## La2Rh3PdGe4 (space group P-4m2)
DFT (r2SCAN) results
volume: 18.9 Å³/atom

## YSbO4 (space group P-1)
DFT (r2SCAN) results
volume: 12.5 Å³/atom

## SrAs2 (space group P2_1/c)
r²SCAN+rVV10 results
volume: 27.2 Å³/atom

## CsKSn2O3 (space group R-3m)
r²SCAN+rVV10 results
volume: 23.2 Å³/atom

## As2O2S (space group Pc)
r²SCAN+rVV10 results
volume: 21.3 Å³/atom

## W3Si2O12 (space group C2/c)
r²SCAN+U results
volume: 15.8 Å³/atom

## Rb2ZnAlAs2I (space group I-4m2)
r²SCANh results
volume: 29.3 Å³/atom

## Rb2Tl2HgMn5Te8 (space group P2_12_12)
r²SCAN+rVV10 results
volume: 32.1 Å³/atom